Simulation summary

## CuPt-ordered Ga0.5Al0.5As
hybrid DFT (HSE06) results
bulk modulus K at the HSE06 level: 74 GPa
elastic shear modulus μ at the HSE06 level: 46 GPa
elastic modulus E at the HSE06 level: 114 GPa